Within ωB97X-D3(BJ), the gas-phase proton-transfer reaction Pt(CH₂CHCH₂)₂ + CH₃CH₂OH → Pt(CH₂CHCH₂)(CH₃CH₂O) + CH₃CHCH₂ is found to have a Pt-C distance (reacting bond in the first reactant) of 2.11 Å, a Pt-C Mayer bond order (reacting bond in the first reactant) of 1.77, a Hirshfeld charge on the Pt in the first reactant of 0.27 e, a H-O distance (reacting bond in the second reactant) of 0.96 Å and a H-O Mayer bond order (reacting bond in the second reactant) of 0.98.

Within PBEsol on r2SCAN+rVV10 geometries, a vacuum-separated ZrO₂ (001) slab containing 6 cation planes and constructed from the non-centrosymmetric orthorhombic structure (space group Pca2_1) (polarization along c, 1×2 cell, OH⁻-capped positive face and H⁺-capped negative face with 2 of each per cell, 1 Y replacing Zr with 1 extra H on interstitial sites per 53 Å² cell, dopants in the outermost cation layer of the H⁺-capped face) (remark: not checked against measurements; sensitive to the arrangement of H) is found to have a change on doping in the vacuum-level step (polarization's positive face minus polarization's negative face) of 0.00 eV.

Within HSE06 on r2SCAN geometries, an additional nickel atom in the amorphous La₂Si₂O₇ matrix (mean over the most stable site of each cell) (remark: not checked against measurements; a learned potential made the glass) is found to have a transition level above valence band (+3/+2) of 0.83 eV, a transition level above valence band (+2/+1) of 2.86 eV, a transition level above valence band (+1/0) of 4.37 eV and a transition level above valence band (0/-1) of 4.69 eV.

Within DD-RSH-CAM, Ce incorporated on the Zr sublattice in HZO in No. 2 (alloy with an ordered atomic arrangement) (remark: not checked against measurements) is found to have an emission width at 300 K (hole capture at charge -1) of 0.75 eV.